Formula; Space group; Functional; Remark; Energy of mixing from Ga3Nb3N8 and Al3Nb3N8 in the Pm structure [meV/atom]
Nb3Ga2AlN8; #6; PBE0; doubtful: it includes the strain energy of another functional's geometry; -0.507
Nb3GaAl2N8; #6; DFT (PBE); -; -1.219